Calculations on a (001) slab of VZn (P4/nmm) with r2SCAN yield a WF of 4.30 eV.

With r2SCAN, we obtain for a (101) slab of NbCu2Au15In2 (C2/m) a WF of 4.56 eV.

Calculations on a (110) slab of Sr3Zn3Te2O12 (Ia-3d) with r²SCAN+rVV10 yield a WF of 5.57 eV.

With r2SCAN, we obtain for the (001) surface of MnAl2B (Pmmn) a WF of 4.36 eV.

Calculations on the (110) surface of FeCoB8 (P2/m) with r2SCAN yield a WF of 4.93 eV.

Calculations on the (118) surface of Ti3AlGeSi4 (I41/amd) with r2SCAN yield a WF of 4.27 eV.

With r2SCAN, we obtain for the (10-10) surface of Ca2Pd (P-62m) a WF of 2.60 eV.

Calculations on a (101) slab of CaNiSi (Pnma) (spin-paired calculation) with PBEsol yield a WF of 2.44 eV.

With r2SCAN, we obtain for a (001) slab of WAl3 (C2) a WF of 4.14 eV.

With r2SCAN, we obtain for a (210) slab of Mo2AlB2 (P4/mbm) a WF of 4.48 eV.

With r2SCAN, we obtain for a (001) slab of ZrNiSi2 (P4/nmm) a WF of 5.01 eV.

Calculations on a (105) slab of Co5Al4Si (P4/mmm) with r2SCAN yield a WF of 4.86 eV.

With r2SCAN, we obtain for a (110) slab of B33 TiNi (spin-paired calculation) a WF of 3.09 eV.

With r2SCAN, we obtain for a (10-17) slab of Hf2Zr5B4N4 (R-3m) a WF of 3.50 eV.

With PBEsol, we obtain for a (20-1) slab of TiAl2 (C2/m) a WF of 4.31 eV.

With r2SCAN, we obtain for a (210) slab of Mo3Sb (Pm-3n) a WF of 4.28 eV.

With r2SCAN, we obtain for a (001) slab of ScC (Pnma) a WF of 3.46 eV.

With r2SCAN, we obtain for a (311) slab of YMgO (Cmce) a WF of 3.26 eV.

With r2SCAN, we obtain for a (110) slab of HfZnGaAl (Pmmm) a WF of 4.11 eV.

Calculations on the (001) surface of Sc4O5 (I4/m) with r2SCAN yield a WF of 1.73 eV.

With r2SCAN, we obtain for a (001) slab of Hf2Ru5Ga2 (Cmcm) a WF of 4.39 eV.

Calculations on the (001) surface of Zr3Ni (Cmcm) (no spin) with r2SCAN yield a WF of 3.04 eV.

Calculations on a (0001) slab of NaMg4Al (P-6m2) with r²SCAN+rVV10 yield a WF of 2.81 eV.

Calculations on a (101) slab of PrPt (Pnma) with r2SCAN yield a WF of 2.41 eV.